Relaxed structures from a DFT study of the ligand transfer F* + MoO2Cl2 → Cl* + MoO2FCl, which hands Cl to a top La atom (originally bonded to 9 F) on LaF3(0001)

They can include metastable forms and reference structures, such as a clean host or a free molecule. Learned potentials proposed many of the starting structures, and made any amorphous part.

A slab (2 Cl, 81 F, 27 La, 1 Mo and 2 O atoms), relaxed in r2SCAN+rVV10 with the first 24 atoms held:
113
Lattice="12.3864 0 0 6.1932 10.727 0 0 0 27.5" pbc="T T F"
F 9.851 0.834 6.003
F 6.738 0.966 6.004
F 1.99 1.778 6.003
F 3.66 4.408 6.004
F 12.938 4.535 6
F 8.18 5.353 6.004
F 9.845 7.982 6
F 6.738 8.114 6.003
F 14.376 8.937 6
F 10.323 3.577 6.57
F 16.513 7.152 6.57
F 10.322 10.725 6.57
F 0 0 7.025
F 6.193 3.575 7.03
F 12.386 7.151 7.018
La 8.314 2.275 7.205
La 4.007 2.389 7.205
La 12.455 2.486 7.204
La 14.505 5.848 7.205
La 10.198 5.968 7.205
La 6.259 6.062 7.205
La 8.312 9.424 7.204
La 16.392 9.543 7.204
La 12.455 9.638 7.205
F 8.256 0.001 8.024
F 2.067 3.576 8.022
F 8.257 7.149 8.022
F 2.286 0.909 8.426
F 5.836 1.136 8.408
F 10.457 1.527 8.411
F 8.487 4.483 8.413
F 12.033 4.719 8.407
F 4.261 5.106 8.406
F 14.664 8.063 8.406
F 5.837 8.293 8.406
F 10.459 8.674 8.404
F 8.08 2.171 9.604
F 12.667 2.348 9.606
F 4.043 2.649 9.604
F 14.276 5.747 9.606
F 6.467 5.909 9.6
F 10.228 6.219 9.605
F 8.09 9.303 9.602
F 12.653 9.491 9.613
F 16.41 9.793 9.604
F 4.13 7.155 10.336
F 4.116 0.006 10.352
F 10.328 3.572 10.359
La 6.174 1.151 10.83
La 10.298 1.223 10.844
La 12.377 4.722 10.843
La 4.107 4.805 10.827
La 8.305 4.773 10.842
La 6.182 8.297 10.828
La 10.292 8.379 10.829
La 14.499 8.35 10.837
La 2.097 1.209 10.872
F 6.197 3.576 11.001
F 12.388 7.155 11.003
F 6.196 10.719 10.971
F 8.251 -0.001 11.274
F 2.077 3.581 11.28
F 8.261 7.149 11.266
F 5.915 6.066 12.043
F 4.178 2.086 12.055
F 12.141 2.457 12.059
F 8.488 2.576 12.058
F 10.377 5.664 12.058
F 14.692 6.149 12.06
F 16.584 9.241 12.059
F 8.478 9.734 12.058
F 12.073 9.655 12.071
F 10.258 0.888 13.25
F 12.678 4.869 13.249
F 14.219 8.552 13.246
F 6.451 1.329 13.261
F 1.871 1.375 13.345
F 4.133 4.478 13.253
F 8.03 4.965 13.265
F 10.214 8.048 13.257
F 6.503 8.399 13.254
F 4.105 0.01 13.737
F 10.336 3.569 13.671
F 16.501 7.162 13.665
La 4.184 2.311 14.453
La 8.378 2.426 14.467
La 12.291 2.463 14.512
La 10.31 5.835 14.465
La 6.083 6.039 14.454
La 14.55 6.008 14.469
La 16.491 9.428 14.47
La 8.362 9.5 14.459
La 12.293 9.611 14.47
F 12.385 7.164 14.798
F 6.221 10.708 14.801
F 2.103 3.57 14.919
F 6.216 3.593 14.863
F 14.44 10.724 14.94
F 8.251 7.124 14.984
F 5.691 0.906 15.678
F 10.31 1.743 15.659
F 8.807 4.426 15.681
F 11.884 4.543 15.661
F 4.143 5.385 15.665
F 14.94 8.036 15.668
F 5.646 8.06 15.661
F 10.359 8.918 15.677
F 2.649 0.842 15.807
O 12.955 2.072 17.065
Cl 3.748 2.648 17.695
Cl 7.781 9.72 17.663
Mo 1.888 1.283 17.783
O 1.623 1.419 19.428

A slab (2 Cl, 81 F, 27 La, 1 Mo and 2 O atoms), relaxed in r2SCAN+rVV10 with the first 24 atoms held:
113
Lattice="12.3864 0 0 6.1932 10.727 0 0 0 27.5" pbc="T T F"
F 9.851 0.834 6.003
F 6.738 0.966 6.004
F 1.99 1.778 6.003
F 3.66 4.408 6.004
F 12.938 4.535 6
F 8.18 5.353 6.004
F 9.845 7.982 6
F 6.738 8.114 6.003
F 14.376 8.937 6
F 10.323 3.577 6.57
F 16.513 7.152 6.57
F 10.322 10.725 6.57
F 0 0 7.025
F 6.193 3.575 7.03
F 12.386 7.151 7.018
La 8.314 2.275 7.205
La 4.007 2.389 7.205
La 12.455 2.486 7.204
La 14.505 5.848 7.205
La 10.198 5.968 7.205
La 6.259 6.062 7.205
La 8.312 9.424 7.204
La 16.392 9.543 7.204
La 12.455 9.638 7.205
F 8.255 0.002 8.008
F 2.068 3.576 8.005
F 8.256 7.148 8.005
F 2.267 0.895 8.431
F 5.833 1.156 8.41
F 10.478 1.519 8.415
F 8.472 4.47 8.416
F 12.033 4.742 8.414
F 4.279 5.1 8.407
F 14.646 8.049 8.41
F 5.835 8.313 8.413
F 10.48 8.664 8.409
F 8.12 2.134 9.606
F 12.683 2.413 9.611
F 3.985 2.635 9.604
F 14.32 5.704 9.611
F 6.479 5.958 9.603
F 10.172 6.202 9.61
F 8.137 9.258 9.605
F 12.668 9.545 9.615
F 16.347 9.776 9.606
F 4.116 0.004 10.391
F 10.333 3.57 10.403
F 4.131 7.158 10.378
La 6.19 1.142 10.824
La 10.29 1.21 10.843
La 12.394 4.717 10.845
La 4.096 4.801 10.821
La 8.304 4.784 10.841
La 6.203 8.293 10.832
La 10.28 8.369 10.834
La 14.496 8.367 10.837
F 6.197 10.718 10.786
La 2.091 1.22 10.871
F 6.194 3.573 10.865
F 12.389 7.154 10.853
F 8.251 0.001 11.285
F 2.08 3.58 11.304
F 8.264 7.143 11.283
F 4.249 2.117 12.054
F 12.138 2.35 12.075
F 8.422 2.623 12.065
F 10.46 5.696 12.072
F 5.91 5.986 12.053
F 14.614 6.201 12.071
F 16.673 9.283 12.068
F 12.069 9.57 12.082
F 8.398 9.783 12.072
F 10.094 0.883 13.244
F 14.295 8.693 13.247
F 6.504 1.209 13.259
F 1.95 1.507 13.348
F 3.99 4.491 13.25
F 12.76 4.726 13.26
F 8.104 5.073 13.268
F 10.087 8.04 13.265
F 6.58 8.281 13.258
F 4.101 -0.001 13.737
F 10.347 3.565 13.674
F 16.498 7.164 13.662
La 4.159 2.318 14.428
La 8.391 2.39 14.467
La 12.33 2.489 14.525
La 10.277 5.838 14.473
La 14.568 5.964 14.475
La 6.108 6.069 14.458
La 16.449 9.441 14.474
La 8.365 9.467 14.491
La 12.314 9.639 14.477
F 12.387 7.158 14.614
F 6.221 10.713 14.601
F 6.221 3.598 14.689
F 2.125 3.572 15.089
F 8.254 7.114 15.108
F 14.43 10.725 15.09
F 10.355 1.718 15.644
F 5.619 8.105 15.649
F 5.679 0.979 15.672
F 8.783 4.383 15.684
F 11.884 4.581 15.673
F 4.2 5.359 15.669
F 14.894 7.993 15.662
F 10.41 8.904 15.686
F 2.678 0.882 15.81
O 12.953 1.721 16.994
O 7.717 9.812 17.085
Mo 1.685 0.661 17.712
Cl 3.694 1.527 18.358
Cl 0.873 0.426 19.795

A slab (2 Cl, 81 F, 27 La, 1 Mo and 2 O atoms), relaxed in r2SCAN+rVV10 with the first 24 atoms held:
113
Lattice="12.3864 0 0 6.1932 10.727 0 0 0 27.5" pbc="T T F"
F 9.851 0.834 6.003
F 6.738 0.966 6.004
F 1.99 1.778 6.003
F 3.66 4.408 6.004
F 12.938 4.535 6
F 8.18 5.353 6.004
F 9.845 7.982 6
F 6.738 8.114 6.003
F 14.376 8.937 6
F 10.323 3.577 6.57
F 16.513 7.152 6.57
F 10.322 10.725 6.57
F 0 0 7.025
F 6.193 3.575 7.03
F 12.386 7.151 7.018
La 8.314 2.275 7.205
La 4.007 2.389 7.205
La 12.455 2.486 7.204
La 14.505 5.848 7.205
La 10.198 5.968 7.205
La 6.259 6.062 7.205
La 8.312 9.424 7.204
La 16.392 9.543 7.204
La 12.455 9.638 7.205
F 2.063 3.575 8.016
F 8.257 7.153 8.018
F 14.451 10.725 8.014
F 2.278 0.901 8.403
F 5.837 1.148 8.428
F 10.463 1.522 8.409
F 8.473 4.478 8.416
F 12.028 4.722 8.411
F 4.269 5.099 8.405
F 14.665 8.056 8.405
F 5.84 8.304 8.41
F 10.462 8.674 8.412
F 8.105 2.137 9.609
F 12.661 2.35 9.603
F 3.99 2.638 9.599
F 14.284 5.733 9.598
F 6.474 5.94 9.606
F 10.205 6.216 9.607
F 8.097 9.315 9.616
F 12.67 9.504 9.61
F 16.397 9.79 9.609
F 4.131 7.148 10.345
F 4.142 0.004 10.363
F 10.315 3.576 10.368
La 2.109 1.201 10.82
La 10.284 1.225 10.842
La 12.373 4.722 10.841
La 4.091 4.796 10.821
La 8.295 4.778 10.847
La 6.181 8.292 10.838
La 14.494 8.347 10.83
La 10.294 8.377 10.84
La 6.202 1.144 10.874
F 6.186 3.571 10.916
F 12.385 7.149 10.952
F 6.193 10.721 10.967
F 14.447 3.571 11.266
F 8.261 7.157 11.282
F 14.456 10.71 11.305
F 14.659 6.157 12.041
F 4.213 2.104 12.052
F 12.099 2.469 12.056
F 8.422 2.579 12.066
F 10.398 5.678 12.062
F 5.907 6.012 12.062
F 16.584 9.229 12.063
F 12.101 9.609 12.067
F 8.499 9.762 12.078
F 10.242 0.892 13.246
F 1.881 1.476 13.242
F 3.972 4.473 13.24
F 6.467 1.234 13.336
F 12.685 4.834 13.27
F 8.059 5.028 13.257
F 10.255 8.057 13.284
F 6.521 8.388 13.252
F 14.215 8.495 13.261
F 4.152 0.02 13.738
F 10.303 3.561 13.672
F 4.152 7.147 13.664
La 4.024 2.325 14.43
La 8.372 2.404 14.52
La 12.291 2.46 14.463
La 10.284 5.824 14.47
La 6.127 6.043 14.476
La 14.576 6.013 14.453
La 16.506 9.419 14.462
La 12.307 9.539 14.484
La 8.383 9.568 14.476
F 6.212 10.716 14.74
F 6.16 3.567 14.75
F 12.38 7.123 14.822
F 14.446 10.689 14.902
F 14.424 3.602 15.019
F 8.269 7.161 15.011
F 2.515 0.893 15.657
F 10.395 1.728 15.663
F 8.726 4.47 15.669
F 11.801 4.463 15.685
F 4.173 5.346 15.653
F 14.989 8.007 15.669
F 5.676 8.082 15.673
F 10.342 8.964 15.707
F 5.563 0.978 15.793
O 7.652 1.811 17.018
O 12.843 9.918 17.145
Mo 6.501 0.781 17.731
Cl 4.486 1.705 18.291
Cl 7.242 0.583 19.844

A molecule (1 Cl, 1 F, 1 Mo and 2 O atoms), relaxed in r2SCAN+rVV10:
5
pbc="F F F"
F 0.532 0.996 -1.49
Mo 0.065 0.06 0.028
O 1.416 -0.694 0.67
O -0.498 1.116 1.201
Cl -1.516 -1.478 -0.409

A slab (2 Cl, 81 F, 27 La, 1 Mo and 2 O atoms), relaxed in r2SCAN+rVV10 with the first 24 atoms held:
113
Lattice="12.3864 0 0 6.1932 10.727 0 0 0 27.5" pbc="T T F"
F 9.851 0.834 6.003
F 6.738 0.966 6.004
F 1.99 1.778 6.003
F 3.66 4.408 6.004
F 12.938 4.535 6
F 8.18 5.353 6.004
F 9.845 7.982 6
F 6.738 8.114 6.003
F 14.376 8.937 6
F 10.323 3.577 6.57
F 16.513 7.152 6.57
F 10.322 10.725 6.57
F 0 0 7.025
F 6.193 3.575 7.03
F 12.386 7.151 7.018
La 8.314 2.275 7.205
La 4.007 2.389 7.205
La 12.455 2.486 7.204
La 14.505 5.848 7.205
La 10.198 5.968 7.205
La 6.259 6.062 7.205
La 8.312 9.424 7.204
La 16.392 9.543 7.204
La 12.455 9.638 7.205
F 8.256 0.002 8.007
F 2.065 3.574 8.016
F 8.254 7.15 8.007
F 2.266 0.899 8.4
F 5.841 1.162 8.425
F 10.472 1.504 8.387
F 8.447 4.478 8.398
F 12.04 4.745 8.382
F 4.286 5.072 8.407
F 14.634 8.061 8.397
F 5.85 8.327 8.413
F 10.477 8.664 8.431
F 8.144 2.132 9.616
F 12.642 2.398 9.601
F 3.979 2.586 9.625
F 14.331 5.734 9.605
F 6.469 5.993 9.625
F 10.165 6.189 9.607
F 8.151 9.293 9.62
F 12.654 9.565 9.634
F 16.346 9.76 9.61
F 10.307 3.577 10.338
F 4.141 7.15 10.336
F 10.333 10.721 10.447
F 6.195 3.585 10.727
F 18.564 10.721 10.724
La 2.095 1.209 10.812
La 10.278 1.221 10.798
La 12.375 4.718 10.786
La 4.093 4.792 10.827
La 8.298 4.792 10.811
F 12.391 7.149 10.756
La 6.202 8.294 10.837
La 14.495 8.361 10.814
La 6.205 1.155 10.86
La 10.287 8.357 10.883
F 2.076 3.582 11.161
F 8.255 7.166 11.237
F 14.442 10.709 11.228
F 4.376 2.102 12.143
F 11.996 2.388 12.079
F 8.382 2.71 12.104
F 10.511 5.668 12.064
F 5.803 5.959 12.126
F 14.684 6.296 12.086
F 16.691 9.165 12.086
F 8.38 9.859 12.1
F 12.039 9.478 12.155
F 9.84 0.857 13.135
F 12.917 4.549 13.114
F 2.059 1.783 13.166
F 8.2 5.36 13.17
F 6.656 0.892 13.327
F 3.792 4.58 13.281
F 6.498 8.136 13.343
F 14.448 8.666 13.305
F 9.868 8.113 13.369
F 12.362 0.127 13.709
F 6.241 3.458 13.837
F 12.272 7.114 13.803
F 10.301 3.568 14.037
F 10.31 10.704 14.348
La 14.328 6.003 14.447
La 16.605 9.62 14.438
La 8.315 2.252 14.5
La 4.068 2.473 14.513
La 12.474 2.489 14.475
La 6.244 5.8 14.505
La 10.237 5.927 14.481
La 12.459 9.466 14.535
La 8.101 9.626 14.52
F 4.138 7.143 14.61
F 14.511 3.709 15.209
F 14.546 10.581 15.189
F 8.228 7.208 15.351
F 1.79 1.086 15.545
F 10.621 1.33 15.506
F 8.125 4.419 15.502
F 12.187 4.907 15.474
F 4.73 4.534 15.716
F 13.869 7.893 15.748
F 6.046 9.115 15.745
F 10.784 8.113 15.933
Cl 6.046 1.349 16.319
F 9.987 6.047 16.949
O 8.806 9.353 16.936
Mo 9.386 7.832 17.492
Cl 7.523 6.943 18.431
O 10.36 8.198 18.79

A slab (2 Cl, 81 F, 27 La, 1 Mo and 2 O atoms), relaxed in r2SCAN+rVV10 with the first 24 atoms held:
113
Lattice="12.3864 0 0 6.1932 10.727 0 0 0 27.5" pbc="T T F"
F 9.851 0.834 6.003
F 6.738 0.966 6.004
F 1.99 1.778 6.003
F 3.66 4.408 6.004
F 12.938 4.535 6
F 8.18 5.353 6.004
F 9.845 7.982 6
F 6.738 8.114 6.003
F 14.376 8.937 6
F 10.323 3.577 6.57
F 16.513 7.152 6.57
F 10.322 10.725 6.57
F 0 0 7.025
F 6.193 3.575 7.03
F 12.386 7.151 7.018
La 8.314 2.275 7.205
La 4.007 2.389 7.205
La 12.455 2.486 7.204
La 14.505 5.848 7.205
La 10.198 5.968 7.205
La 6.259 6.062 7.205
La 8.312 9.424 7.204
La 16.392 9.543 7.204
La 12.455 9.638 7.205
F 2.071 3.578 7.987
F 8.247 7.151 7.986
F 14.453 10.72 7.977
F 2.259 0.877 8.409
F 5.819 1.174 8.426
F 10.51 1.492 8.415
F 8.431 4.45 8.442
F 12.024 4.78 8.424
F 4.309 5.099 8.428
F 14.646 8.027 8.422
F 5.819 8.332 8.425
F 10.498 8.672 8.407
F 8.21 2.022 9.596
F 12.689 2.507 9.591
F 3.895 2.578 9.615
F 14.414 5.689 9.612
F 6.45 6.079 9.643
F 10.06 6.182 9.601
F 8.214 9.23 9.604
F 12.682 9.637 9.611
F 16.273 9.7 9.621
F 12.399 0.026 10.413
F 6.224 3.552 10.44
F 10.315 3.566 10.52
F 12.352 7.147 10.494
F 4.126 0.018 10.591
La 2.056 1.243 10.817
La 6.235 1.165 10.848
La 10.295 1.171 10.826
La 4.139 4.728 10.838
F 4.146 7.152 10.791
La 10.281 8.338 10.821
La 6.23 8.376 10.833
La 14.42 8.351 10.845
La 12.41 4.745 10.853
La 8.268 4.808 10.866
F 2.082 3.605 11.283
F 8.222 7.149 11.332
F 14.47 10.704 11.365
F 12.158 2.277 12.039
F 8.261 2.627 12.035
F 4.442 2.349 12.101
F 6.078 5.631 12.128
F 10.48 5.752 12.052
F 14.319 6.177 12.065
F 12.179 9.406 12.068
F 16.828 9.577 12.068
F 8.211 9.813 12.066
F 2.106 1.776 13.157
F 9.861 8.135 13.156
F 6.564 0.938 13.279
F 10.119 1.244 13.32
F 12.513 4.529 13.323
F 3.814 4.758 13.293
F 6.316 8.043 13.266
F 14.66 8.558 13.261
F 8.371 4.912 13.448
F 12.337 7.246 13.62
F 0.149 0.011 13.655
F 6.194 3.464 13.923
F 4.113 0.036 14.056
La 8.216 2.298 14.443
La 12.457 2.281 14.477
La 4.007 2.487 14.499
La 6.185 5.81 14.493
La 10.401 6.109 14.485
La 14.304 6.073 14.462
La 8.269 9.476 14.49
La 12.46 9.52 14.489
La 16.733 9.604 14.457
F 4.159 7.154 14.768
F 10.315 3.6 14.941
F 8.178 7.074 15.045
F 14.61 10.671 14.963
F 14.381 3.682 15.129
F 1.966 0.951 15.526
F 10.581 8.426 15.524
F 11.105 0.836 15.697
F 4.653 4.53 15.726
F 12.361 5.587 15.681
F 13.9 8.044 15.69
F 6.253 8.951 15.692
F 7.845 4.329 16.035
Cl 5.92 1.243 16.26
F 9.8 5.59 16.833
O 8.895 2.216 16.882
Mo 9.323 3.789 17.42
Cl 11.501 3.41 17.964
O 8.546 3.991 18.877

A slab (1 Cl, 80 F and 27 La atoms), relaxed in r2SCAN+rVV10 with the first 24 atoms held:
108
Lattice="12.3864 0 0 6.1932 10.727 0 0 0 27.5" pbc="T T F"
F 9.851 0.834 6.003
F 6.738 0.966 6.004
F 1.99 1.778 6.003
F 3.66 4.408 6.004
F 12.938 4.535 6
F 8.18 5.353 6.004
F 9.845 7.982 6
F 6.738 8.114 6.003
F 14.376 8.937 6
F 10.323 3.577 6.57
F 16.513 7.152 6.57
F 10.322 10.725 6.57
F 0 0 7.025
F 6.193 3.575 7.03
F 12.386 7.151 7.018
La 8.314 2.275 7.205
La 4.007 2.389 7.205
La 12.455 2.486 7.204
La 14.505 5.848 7.205
La 10.198 5.968 7.205
La 6.259 6.062 7.205
La 8.312 9.424 7.204
La 16.392 9.543 7.204
La 12.455 9.638 7.205
F 8.255 0.003 8.006
F 2.066 3.572 8.011
F 8.256 7.151 8.012
F 2.269 0.896 8.405
F 5.837 1.159 8.431
F 10.474 1.503 8.387
F 8.451 4.474 8.395
F 12.04 4.747 8.39
F 4.285 5.074 8.407
F 14.631 8.058 8.408
F 5.851 8.328 8.416
F 10.478 8.664 8.409
F 8.145 2.127 9.622
F 12.65 2.406 9.602
F 3.976 2.591 9.624
F 14.339 5.719 9.602
F 6.457 5.98 9.615
F 10.168 6.179 9.61
F 8.165 9.298 9.625
F 12.65 9.569 9.633
F 16.335 9.756 9.608
F 10.32 3.572 10.339
F 4.133 7.153 10.37
F 4.133 0.003 10.476
F 6.205 3.581 10.74
F 12.388 7.141 10.713
F 18.563 10.722 10.691
La 2.086 1.214 10.819
La 10.28 1.215 10.795
La 12.383 4.718 10.804
La 4.095 4.786 10.825
La 8.306 4.784 10.806
La 6.202 8.299 10.837
La 10.294 8.355 10.835
La 14.483 8.36 10.835
La 6.206 1.151 10.874
F 2.078 3.586 11.173
F 8.242 7.153 11.194
F 14.451 10.707 11.255
F 4.385 2.149 12.139
F 12.016 2.373 12.077
F 8.424 2.698 12.11
F 10.514 5.631 12.097
F 5.812 5.964 12.111
F 14.639 6.263 12.077
F 16.697 9.209 12.082
F 12.066 9.458 12.137
F 8.329 9.877 12.13
F 9.928 0.889 13.163
F 2.066 1.846 13.163
F 12.895 4.524 13.164
F 8.198 5.301 13.166
F 9.762 8.036 13.178
F 6.692 0.896 13.316
F 3.818 4.615 13.313
F 6.447 8.166 13.349
F 14.492 8.606 13.343
F 0.074 0.116 13.734
F 12.258 7.132 13.716
F 6.264 3.429 13.858
F 10.348 3.585 14.141
F 4.134 0.005 14.181
La 16.689 9.62 14.441
La 8.346 2.255 14.494
La 12.491 2.442 14.462
La 4.054 2.466 14.515
La 6.218 5.766 14.474
La 10.205 6.028 14.483
La 14.289 6.029 14.451
La 8.22 9.506 14.521
La 12.449 9.462 14.54
F 4.143 7.151 14.693
F 14.464 3.706 15.237
F 8.113 7.129 15.235
F 14.606 10.581 15.172
F 1.96 0.987 15.541
F 8.178 4.414 15.548
F 12.138 5.113 15.543
F 10.708 1.278 15.551
F 10.571 8.326 15.558
F 4.75 4.483 15.748
F 13.773 7.865 15.787
F 6.163 9.173 15.784
Cl 6.035 1.3 16.308
